{"compound": "Ge2HfTiO6", "space_group": "P4/mmm", "system": "using the Sn2HfTiO6 cell parameters", "method": "GGA-PBEsol", "remark": "doubtful", "directionally averaged hole effective mass (harmonic mean) [mₑ]": 1.595}
{"compound": "Ti3NbCo12", "space_group": "Cmmm", "system": "ε_biax = -2.25% in the (010) plane", "method": "PET-OMat-S (machine-learned potential)", "atomic volume [Å^3/atom]": 11.3}
{"compound": "GeSiO4", "space_group": "Cmmm", "system": "-2% axial strain in the [100] direction", "method": "LDA", "theoretical E_gap [eV]": 3.50}
{"compound": "tungsten disulfide (WS2)", "space_group": "P6_3/mmc", "system": "biaxially strained by +4.5% in the (0001) plane, cell otherwise fixed", "method": "GFN1-xTB (tight binding)", "E(ε) − E(0) [meV per atom]": 48.33, "direction-averaged in-plane stress σip (positive for tension) [GPa]": 9.249}
{"compound": "MgScS2I", "space_group": "I-4m2", "system": "ε_biax = +1.5% in the (001) plane", "method": "BLYP", "E(ε) − E(0) [meV per atom]": 1.831, "direction-averaged in-plane stress σip (positive for tension) [GPa]": 0.719}
{"compound": "CoFePt2Ni4", "space_group": "Pmmm", "method": "PET-OMat-S (machine-learned potential)", "ΔEf [eV/atom]": -0.12}
{"compound": "MgIr2Al", "space_group": "Fm-3m", "system": "on the lattice of MgIr2Si", "method": "r²SCAN", "lowest q = 0 optical phonon frequency ν_opt (minus sign if imaginary) [cm-1]": 169.5}
{"compound": "zinc blende SiGe", "system": "+3.6% shear deformation between [110] and [001]", "method": "MACE-MPA-0 (machine-learned potential)", "E(ε) − E(0) [meV per atom]": 4.758, "shear stress [GPa]": 1.947}
{"compound": "K2AuInBr6", "space_group": "Fm-3m", "method": "PET-OMAD-S (machine-learned potential)", "lowest q = 0 optical phonon frequency ν_opt (minus sign if imaginary) [cm-1]": -35.99}
{"compound": "CoCuAl4", "space_group": "P4/mmm", "method": "GGA-PBE", "remark": "doubtful: it includes the strain energy of another functional's geometry", "ΔEf [eV/atom]": -0.18}
{"compound": "TaNiSi4", "space_group": "F222", "method": "GGA-PBE", "atomic volume [Å^3/atom]": 13.9}
{"compound": "Sn3PtS8", "space_group": "P-3m1", "method": "rVV10", "directionally averaged hole effective mass (harmonic mean) [mₑ]": 2.078, "Voigt–Reuss–Hill shear modulus [GPa]": 23.28, "aggregate Young's modulus Y (VRH) [GPa]": 58.63, "single-crystal elastic constant C11 [GPa]": 132.9, "single-crystal elastic constant C12 [GPa]": 38.20}
{"compound": "CoCu", "space_group": "P-6m2", "system": "+1.6% biaxial strain in the (10-10) plane", "method": "SCAN", "DOS near EF (about ±0.2 eV) [states/eV per atom]": 0.464, "average vF [10⁵ m/s]": 5.795, "DOS spin polarization near EF [%]": -37.67, "highest spin moment of any atom [μB]": 1.923}
{"compound": "Sn2GeSe6", "system": "free-standing 2D crystal, +6% in-plane biaxial strain", "method": "PET-OMat-S (machine-learned potential)", "E(ε) − E(0) [meV per atom]": 61.16, "avg. in-plane σ2D (tension > 0) [N/m]": 3.389}
{"compound": "CuBiSCl2", "space_group": "Cmcm", "system": "-1% axial strain in the [010] direction", "method": "MACE-MPA-0 (machine-learned potential)", "remark": "without LO-TO splitting", "highest-frequency Γ mode without LO–TO splitting [cm-1]": 328}
{"compound": "Cd2PI", "space_group": "R3m", "system": "ε_biax = -0.75% in the (0001) plane", "method": "PET-OMat-S+D3(BJ) (machine-learned potential)", "lowest q = 0 optical phonon frequency ν_opt (minus sign if imaginary) [cm-1]": 32.94}
{"compound": "Sn3SeTe2", "space_group": "P-3m1", "system": "-1.5% biaxial strain in the (0001) plane", "method": "GGA-PBE", "E(ε) − E(0) [meV per atom]": 3.317, "direction-averaged in-plane stress σip (positive for tension) [GPa]": -1.143}
{"compound": "Mg2Bi", "space_group": "I4/mmm", "method": "SevenNet-l3i5 (machine-learned potential)", "elastic-constant Debye temperature TD [K]": 144.8}
{"compound": "Al2PAs", "space_group": "P-4m2", "method": "GFN1-xTB (tight binding)", "lowest q = 0 optical phonon frequency ν_opt (minus sign if imaginary) [cm-1]": 58.15}
{"compound": "Cs6O2BrI", "space_group": "P4/mmm", "method": "GGA-PBEsol", "remark": "doubtful: it includes the strain energy of another functional's geometry", "ΔEf [eV/atom]": -1.33}
{"compound": "Ca2SbNbO6", "space_group": "P4/mmm", "method": "GGA-PBE", "calculated density [g/cm3]": 4.596, "mean nearest-neighbour distance [Å]": 2.193, "lattice constant a [Å]": 4.140, "unit-cell parameter c [Å]": 8.238, "average distance from the Sb site to its 6 nearest neighbors [Å]": 2.105}
{"compound": "HfPtS4", "space_group": "P2/m", "system": "+1.6% biaxial strain in the (100) plane", "method": "PBE+D3(BJ)", "remark": "doubtful", "average high-frequency dielectric constant": 12.38, "n∞ (orientational average)": 3.518}
{"compound": "InGaZnO4", "space_group": "R3m", "system": "-3.6% uniaxial strain along [0001]", "method": "GGA-PBE", "theoretical minimum direct band gap [eV]": 1.432, "lab value": "unstrained InGaZnO4 (R-3m): band gap 3.5 eV (single crystal)"}
{"compound": "CdHgO2", "space_group": "P4/mmm", "system": "+0.75% uniaxial strain along [100]", "method": "GGA-PBE", "DOS near EF (about ±0.2 eV) [states/eV per atom]": 0.152, "average vF [10⁵ m/s]": 3.390, "E(ε) − E(0) [meV per atom]": 0.239, "uniaxial tensile stress (negative in compression) [GPa]": 0.707}
{"compound": "CrCuSeTe", "space_group": "P3m1", "method": "LDA", "magnetization M [μB per atom]": 0.76}
{"compound": "YCo2NiO6", "space_group": "Cmcm", "method": "PBE+U", "magnetization M [μB per atom]": 0.50}
{"compound": "Ni4FeRu3", "space_group": "R-3m", "system": "at 2.5 GPa", "method": "GGA-PBE", "change in cell volume [%]": -1.101}
{"compound": "TiBiFe2O6", "space_group": "R3", "method": "revPBE", "DOS near EF (about ±0.2 eV) [states/eV per atom]": 0.727, "DOS spin polarization near EF [%]": 23.56, "highest spin moment of any atom [μB]": 3.455}
{"compound": "CoB", "space_group": "Pnma", "method": "rSCAN", "remark": "doubtful", "DOS near EF (about ±0.2 eV) [states/eV per atom]": 0.182}
{"compound": "ZnSn3O4", "space_group": "P4mm", "method": "rev-vdW-DF2", "calculated density [g/cm3]": 5.699, "mean nearest-neighbour distance [Å]": 2.157, "lattice constant a [Å]": 3.869, "unit-cell parameter c [Å]": 9.450, "average distance from the Zn site to its 4 nearest neighbors [Å]": 2.007}
{"compound": "BaPbSr2Hf4O12", "space_group": "I4/mmm", "system": "ε_biax = +0.5% in the (001) plane", "method": "r²SCAN", "E(ε) − E(0) [meV per atom]": 0.779, "direction-averaged in-plane stress σip (positive for tension) [GPa]": 1.996}
{"compound": "tetragonal molybdenum disilicide", "system": "-1.2% axial strain in the [001] direction", "method": "PET-MAD-S 1.6 (machine-learned potential)", "E(ε) − E(0) [meV per atom]": 3.144, "uniaxial tensile stress (negative in compression) [GPa]": -6.473}